First-principles data

Bi₂InSe₄Cl (C2/m), neutral vacant Se site (VSe) (next to 1 Bi and 2 In), 24-atom host supercell, chemical potentials taken from the elemental phases
functional: r2SCAN meta-GGA
remark: doubtful: it relaxed to a cell whose proportions differ from the given one's by over 8%
formation energy: 2.8 eV

BaOsTeO₆ (P312), neutral interstitial Ba (Baᵢ), 27-atom host supercell, chemical potentials taken from the elemental phases
functional: DFT (PBEsol)
formation energy: -1.9 eV

Cu₁₄ZnGe (Amm2), neutral vacant Cu site (VCu) (site 1 of 7), 48-atom host supercell, chemical potentials taken from the elemental phases
functional: PET-OMat-S (machine-learned potential)
formation energy: 1.2 eV

TiTa₆W₅ (Immm), neutral vacant Ta site (VTa) (next to 1 Ti and 7 W), 24-atom host supercell, chemical potentials taken from the elemental phases
functional: r2SCAN+SOC
formation energy: 4.8 eV